Simulation summary

When the reaction MoOF3* → MoOF2* + F* on Mo(111) is calculated with optB88-vdW//rev-vdW-DF2 (remark: this method puts whole depositions too far uphill), the energy of reaction with all species adsorbed separately is -0.53 eV. We ran ωB97M-V//ωB97X-D3(BJ) on the gas-phase dissociative ionization e⁻ + SnH2(OMe) → SnH2 + OCH3⁺ (rearranged) + 2 e⁻ (remark: not checked against measurements) and found that its Eth (thermochemical, 0 K) is 9.29 eV. When tetragonal (P42/nmc) Hf0.5Zr0.5O2 with Si on 3.12% of the cation sites and uncompensated vacancies on 1.56% of the O sites (stress-free, one quasi-random Zr16Hf15SiO63 cell) is calculated with r2SCAN+rVV10, the volume per cation is 33.06 Å³. When the bond-breaking step that turns adsorbed HCN into adsorbed CN plus hydrogen adatom on Al/Rh-terminated RhAl(110) is calculated with harmonic transition-state theory on RPBE//rev-vdW-DF2, the log10 of the forward rate coefficient in s⁻¹ at 200 °C is 8.7, the log10 of the forward rate coefficient in s⁻¹ at 300 °C is 9.7, the log10 of the forward rate coefficient in s⁻¹ at 400 °C is 10.4, the common logarithm of the rate constant of the back reaction in s⁻¹ per site, at 300 °C and unit coverages is 5.7 and the log10 of the reactive sticking coefficient at 300 °C is -2.5. We ran harmonic transition-state theory on RPBE//rev-vdW-DF2 on CH3C(CH)O(ads) → CH3C(C)O(ads) + H(ads) on Al-terminated RuAl(100) (remark: a much lower path may exist) and found that its log10 of the forward rate coefficient in s⁻¹ at 200 °C is -5.2, its log10 of the forward rate coefficient in s⁻¹ at 300 °C is -2.1, its log10 of the forward rate coefficient in s⁻¹ at 400 °C is 0.1 and its common logarithm of the rate constant of the back reaction in s⁻¹ per site, at 300 °C and unit coverages is 1.3. We ran r2SCAN+rVV10 on interstitial Ni in GeAsSe (space group Pnna) (remark: this charge state isn't settled) and found that its r_min(Ni–Se), charge state q = +2 is 2.43 angstrom. When the initial uptake of MoCl5 with no inhibitor on bare Mo(110) vs. AlN(0001) with every outermost Al atom capped, NH2:NH3 = 3:1 (precursor pressure of 10 Pa) is calculated with transition-state theory on r2SCAN+rVV10 (no better than guessing on published processes) (remark: this method missed its lab check on sticking probabilities; first steps on ideal surfaces, not a film's selectivity; this approach missed its lab check on selectivity; uptake on AlN may be too low; uptake on Mo(110) may be too high), the log10 of the Mo(110)/AlN uptake rate ratio at 250 °C is 3.2, the log10 of the Mo(110)/AlN uptake rate ratio at 400 °C is 3.6 and the log10 of the Mo(110)/AlN uptake rate ratio at 550 °C is 3.8. When an O vacancy (charge +1; the missing O was bonded to 1 Ga and 2 Zn; nearest metals Ga at 1.7 Å, Zn at 2.0 Å, Zn at 2.3 Å, Ga at 3.2 Å and Ga at 3.5 Å) in gallium zinc oxide (amorphous, 1 Ga per 2 Zn) is calculated with r2SCAN (remark: not checked against measurements; a learned potential made the glass; this form is never the stable one in HSE06), the rms EPR linewidth ΔB_rms (whole pattern, In, Ga and H hyperfine structure) is 71.7 mT, the standard deviation σ of the entire In, Ga and H hyperfine pattern in ESR after removing the nucleus with the largest contribution is 0.9 mT and the spin participation ratio (as a fraction of a cell of about 160 atoms) is 0.047. When the gas-phase dissociation (CF3)2CHOH → CF3CHCF3 + OH (parent molecule: hexafluoroisopropanol) is calculated with B2GP-PLYP-D3(BJ)//ωB97X-D3(BJ) (remark: not checked against measurements), the bond strength (BDE, 0 K) is 3.96 eV. When gaseous PH2(SiH3) (name: (silyl)phosphine) is calculated with ωB97M-V//ωB97X-D3(BJ) (remark: the ion is at best metastable), the Si 3p component of the MO hosting the attached electron after geometry relaxation of the anion is 38 %, the P 3p component of the MO hosting the attached electron after geometry relaxation of the anion is 32 %, the Si 3s component of the MO hosting the attached electron after geometry relaxation of the anion is 13 %, the H 1s component of the MO hosting the attached electron after geometry relaxation of the anion is 9 %, the excess-electron orbital weight outside the occupied free-atom shells (relaxed anion) is 6 % and the rms radius of the added electron's orbital at the anion equilibrium geometry is 2.6 angstrom. When an O vacancy occupied by a single H atom in amorphous In-Ga-Zn-O (In:Ga:Zn = 5:1:6) (averaged over sites, EF = CBM, ½O2 and ½H2 references) is calculated with HSE06 (remark: a learned potential made the glass; not checked against measurements), the formation energy of the defect in the +1 charge state is 2.62 eV. We ran scalar-relativistic ωB97M-V on an isolated neutral Fe–Mo atom pair (lowest state found, referenced to the free atoms) (remark: not checked against measurements) and found that its E_int at R = 0.6 Å is 979.4 eV, its E_int at R = 0.7 Å is 528.6 eV, its E_int at R = 0.8 Å is 291.5 eV, its E_int at R = 0.9 Å is 166.6 eV, its E_int at R = 1 Å is 97.34 eV and its E_int at R = 1.1 Å is 56.94 eV.